First-principles data

We ran a mean-field microkinetic model on optB88-vdW//rev-vdW-DF2 (worse than guessing on published processes) on thermal ALD of NiSi2 on Si-terminated NiSi2(111) from Ni(dmap)2, then SiH2I2 (doses: 10 Pa for 2 s then 100 Pa for 10 s, with 5 s purges, dmap: 1-dimethylamino-2-propoxide) (remark: this model missed its lab check; growth from the precursor alone may be false; the model has no sink for the precursor's carbon, so any that stays limits growth; saturation is unsure, as dense layers rebuild the surface; no growth of NiSi2, with solid SiO2 favoured; that may be false, as this functional puts deposition too far uphill) and found that its net Ni gain per ALD cycle at a substrate temperature of 400 °C is 0.00 atoms/nm² and its net Si gain per ALD cycle at a substrate temperature of 400 °C is 0.0054 atoms/nm².

When thermal ALD of Ni2Si on Ni-terminated δ-Ni2Si(100) (axes b < a < c) from Ni(Me-amd)2, then SiH4 (doses: 10 Pa for 2 s then 100 Pa for 10 s, with 5 s purges, Me-amd: N,N'-dimethylacetamidinate) is calculated with a mean-field microkinetic model on r2SCAN+rVV10//rev-vdW-DF2 (worse than guessing on published processes) (remark: this model missed its lab check; growth from the precursor alone may be false; the precursor already loosens a ligand as it lands; the model has no sink for the precursor's carbon, so any that stays limits growth; saturation is unsure, as dense layers rebuild the surface; unlimited, CVD-like growth from an endless supply of gas, off the film's composition, with solid C favoured), the net Ni gain per ALD cycle at a substrate temperature of 100 °C is 58 atoms/nm², the net Si gain per ALD cycle at a substrate temperature of 100 °C is 120 atoms/nm², the net Ni gain per ALD cycle at a substrate temperature of 200 °C is 15000 atoms/nm², the net Si gain per ALD cycle at a substrate temperature of 200 °C is 31000 atoms/nm², the net Ni gain per ALD cycle at a substrate temperature of 300 °C is 130000 atoms/nm² and the net Si gain per ALD cycle at a substrate temperature of 300 °C is 260000 atoms/nm².

We ran a mean-field microkinetic model on rev-vdW-DF2 (worse than guessing on published processes) on thermal ALD of NiSi on Ni/Si-terminated NiSi(111) from NiCp(NO), then SiH4 (doses: 10 Pa for 2 s then 100 Pa for 10 s, with 5 s purges) (remark: this model missed its lab check; the model has no sink for the precursor's carbon, so any that stays limits growth; saturation is unsure, as dense layers rebuild the surface; no growth of NiSi, with solid Si3N4 favoured; that may be false, as this functional puts deposition too far uphill; not yet steady) and found that its net Ni gain per ALD cycle at a substrate temperature of 200 °C is 0.00 atoms/nm² and its net Si gain per ALD cycle at a substrate temperature of 200 °C is 0.028 atoms/nm².